Calculated properties

* GeSn2Zn3O6 (P4mm): rev-vdW-DF2 harmonic average of the effective mass of holes over crystal directions 0.872 m₀